r²SCAN+rVV10 predicts that Janus monolayer Si2STe of SnS type with Si–S in the top sublayer and Si–Te in the bottom sublayer (polarization flipped uniformly across the cell, lattice held fixed, s = path length covering all atoms) (remark: not checked against measurements) has a polar displacement of the metals along the armchair axis at s = 5.2 Å of -0.63 Å.